Calculated properties

We ran PBEsol on HgNi5 (space group Cmmm) and found that its incompressibility is 195 GPa.
We ran PBEsol on GeRhZr4 (space group I422) and found that its incompressibility is 135 GPa.
When Br4ICl3 (space group Imm2) is calculated with rev-vdW-DF2, the incompressibility is 12 GPa.
When nickel(II) orthosilicate spinel is calculated with PBEsol, the incompressibility is 223 GPa. When it is measured, the bulk modulus is 233 GPa (ringwoodite (spinel), anhydrous, from compression, K' fixed at 4.8).
We ran r2SCAN on Hf2S3Zr4 (space group P-1) and found that its incompressibility is 131 GPa.
We ran rVV10 on CdSn2I6 (space group C2/m) and found that its incompressibility is 18 GPa.
We ran PBEsol on Hf2Si2W (space group P4/mbm) and found that its incompressibility is 192 GPa.
We ran Stillinger-Weber (force field) on CdHg6SeTe6 (space group Imm2) and found that its incompressibility is 44 GPa.
When BaCu2In (space group P63/mmc) is calculated with PBEsol, the incompressibility is 50 GPa.
When CuNi4 (space group C2/m) is calculated with PBEsol (remark: doubtful: it relaxed to a cell whose proportions differ from the given one's by over 8%), the incompressibility is 217 GPa.
When Mo4S2Se3Te3 (space group Pm) is calculated with rVV10, the incompressibility is 48 GPa.
When AgIrO6PdPt (space group R3) is calculated with r2SCAN, the incompressibility is 181 GPa.